Task: estimate the transition-state theory on ωB97M-V//r2SCAN+rVV10 result for the reaction Ru(EtCp)* + H2 → RuH* + EtCpH on methylated amorphous SiO2 (a model of SiOCH), with 2.8 Si-CH3 and 1.4 OH per nm², carrying the product of O-H* + Ru(EtCp)2 → O-Ru(EtCp)* + EtCpH (1.45 nm² cell, gas at 10 Pa) (remark: not checked against measurements; one patch of a glass that a learned potential made; the precursor's own reaction is doubtful; the slab may have a lower form).
Answer: Arrhenius activation energy of desorption of the gaseous product (250 °C) 1.54 eV and log10 of the rate constant of desorption of the gaseous product in s⁻¹ (250 °C) 4.2